Simulation summary

At the r²SCAN+D3(BJ) level, NaCl-type sodium hydride shows a VRH shear modulus G of 23.47 GPa, a Young's modulus (Voigt–Reuss–Hill average) of 54.21 GPa, an elastic stiffness c11 of 55.36 GPa, an elastic stiffness c12 of 11.60 GPa, an elastic stiffness c44 of 24.59 GPa and an isotropic Poisson ratio (VRH) of 0.155.
According to PET-OMat-S (machine-learned potential), TaV$_5$Ni$_2$ in P$\bar{4}$m2 has a VRH shear modulus G of 91.94 GPa, a Young's modulus (Voigt–Reuss–Hill average) of 236.1 GPa, a maximum zone-centre vibrational frequency of the computational cell of 357.8 cm⁻¹, a ΔH$_{mix}$ relative to Ta$_3$Ni (Pm$\bar{3}$n) and V$_3$Ni (Pm$\bar{3}$n) of 24.09 meV per atom, an isotropic Poisson ratio (VRH) of 0.284 and a longitudinal acoustic velocity (polycrystalline average) of 5.947 km s⁻¹.
According to PET-OMat-S (machine-learned potential), Sr$_2$NiCu in P6$_3$/mmc has a VRH shear modulus G of 15.89 GPa, a Young's modulus (Voigt–Reuss–Hill average) of 40.13 GPa, an elastic stiffness c11 of 57.00 GPa, an elastic stiffness c12 of 23.15 GPa, an elastic stiffness c13 of 11.22 GPa and an elastic stiffness c33 of 50.82 GPa.
According to EAM (force field), MgPd8 in I4/mmm has a VRH shear modulus G of 37.56 GPa, a Young's modulus (Voigt–Reuss–Hill average) of 104.6 GPa, an elastic stiffness c11 of 216.4 GPa, an elastic stiffness c12 of 113.7 GPa, an elastic stiffness c13 of 151.2 GPa and an elastic stiffness c33 of 196.7 GPa.
According to PET-MAD-S 1.6 (machine-learned potential), NbV$_3$B$_4$ in Cm has a VRH shear modulus G of 207.7 GPa, a Young's modulus (Voigt–Reuss–Hill average) of 483.4 GPa, a maximum zone-centre vibrational frequency of the computational cell of 755.9 cm⁻¹, a ΔH$_{mix}$ relative to NbB (Cmcm) and VB (Cmcm) of 61.56 meV per atom, an isotropic Poisson ratio (VRH) of 0.164 and a longitudinal acoustic velocity (polycrystalline average) of 9.127 km s⁻¹.
At the MACE-MPA-0+D3(BJ) (machine-learned potential) level, In2SnO5 in Cmcm shows a VRH shear modulus G of 49.02 GPa, a Young's modulus (Voigt–Reuss–Hill average) of 131.9 GPa, an isotropic Poisson ratio (VRH) of 0.345, a longitudinal acoustic velocity (polycrystalline average) of 5.802 km s⁻¹, an isotropic aggregate V$_S$ of 2.819 km s⁻¹ and a Debye temperature from elastic constants of 387.5 K.
According to MACE-MPA-0 (machine-learned potential), LaZnPS in R$\bar{3}$m has a VRH shear modulus G of 22.85 GPa, a Young's modulus (Voigt–Reuss–Hill average) of 61.36 GPa, an elastic stiffness c11 of 91.39 GPa, an elastic stiffness c12 of 55.16 GPa, an elastic stiffness c13 of 50.85 GPa and an elastic stiffness c33 of 89.09 GPa.
According to MEAM (force field), W4Ni9 in R-3m (remark: doubtful: it relaxed to a cell whose proportions differ from the given one's by over 8%) has a VRH shear modulus G of 446.2 GPa, a Young's modulus (Voigt–Reuss–Hill average) of 784.0 GPa, an elastic stiffness c11 of 1405 GPa, an elastic stiffness c12 of -443.2 GPa, an elastic stiffness c13 of -106.2 GPa and an elastic stiffness c33 of 518.0 GPa.
At the PET-OMat-S (machine-learned potential) level, CdHg$_3$Se$_4$ in I$\bar{4}$2m shows a VRH shear modulus G of 14.69 GPa, a Young's modulus (Voigt–Reuss–Hill average) of 39.40 GPa, an elastic stiffness c11 of 52.13 GPa, an elastic stiffness c12 of 36.06 GPa, an elastic stiffness c13 of 35.91 GPa and an elastic stiffness c33 of 52.08 GPa.
At the SG4 level, Sr$_2$CoVO$_6$ in Fm$\bar{3}$m shows a VRH shear modulus G of 105.3 GPa, a Young's modulus (Voigt–Reuss–Hill average) of 266.8 GPa, an elastic stiffness c11 of 307.1 GPa, an elastic stiffness c12 of 132.5 GPa, an elastic stiffness c44 of 119.4 GPa and an isotropic Poisson ratio (VRH) of 0.267.
At the rVV10 level, HfZrTi$_2$S$_8$ in P$\bar{1}$ shows a VRH shear modulus G of 26.19 GPa, a Young's modulus (Voigt–Reuss–Hill average) of 64.81 GPa, a maximum zone-centre vibrational frequency of the computational cell of 334.6 cm⁻¹ and an isotropic Poisson ratio (VRH) of 0.237.
According to MACE-MPA-0 (machine-learned potential), lutetium tantalate (LuTaO$_4$) in C2/m has a VRH shear modulus G of 49.21 GPa, a Young's modulus (Voigt–Reuss–Hill average) of 133.3 GPa, an isotropic Poisson ratio (VRH) of 0.354, a longitudinal acoustic velocity (polycrystalline average) of 5.302 km s⁻¹, an isotropic aggregate V$_S$ of 2.520 km s⁻¹ and a Debye temperature from elastic constants of 342.2 K.